DFT results

| Crystal | Symmetry | System | Theory | Remark | Result | observed |
|---|---|---|---|---|---|---|
| 3R-molybdenum disulphide | - | (0001) plane strained biaxially by -0.5% | PBE | - | effective mass of electrons 0.59 m_e | MoS2 (P63/mmc): electron mass 0.85 m_e (approximate, electron-doped surface layer, density of order 1e13 cm-2, ARPES) |
| Ru2PdIrSi2 | P-6m2 | - | PBE | - | average volume per atom 14 Å³ per atom | - |
| Sr2BiFeO6 | Fm-3m, cubic | - | PBEsol | not the ground state | net spin moment 0.3 μB per atom | - |
| ZrTaSe2Te2 | P2/m | - | SevenNet-l3i5 (machine-learned potential) | doubtful: it relaxed to a cell whose proportions differ from the given one's by over 8% | bulk modulus B 11 GPa | - |